| crystal | space group | theory | magnetic moment [μB per atom] |
|---|---|---|---|
| tetragonal Ba3Ti2O6Br | P4/nmm, No. 129 | r²SCAN+rVV10 | 0.07 |